Simulation summary

trigonal In$_{2}$ZrF$_{6}$ [P$\bar{3}$m1, #164], (0001) biaxial strain, ε$_{∥}$ = -3.6%, ε$_{⊥}$ = 0 / HSE06+BSE / binding energy E$_{b}$ of the lowest-energy direct exciton: 0.594 eV / E$_{X}$ (lowest bright state): 3.793 eV / n(589 nm) with excitonic effects: 2.211
cubic VRu$_{2}$Mg [Fm$\bar{3}$m, #225], at p = 10 GPa / SCAN+rVV10 / volume per atom: 13.0 Å3/atom
trigonal Ca$_{2}$GeSe$_{3}$ [P$\bar{3}$m1, #164] / PET-OMAD-S (machine-learned potential) / lowest zone-center optical phonon frequency (negative if imaginary): 54.02 cm^-1
tetragonal Ag$_{2}$SI$_{4}$ [I4/m, #87] / r2SCAN+D3(BJ)-ATM (remark: without LO-TO splitting) / highest optical phonon frequency at Γ: 163 cm^-1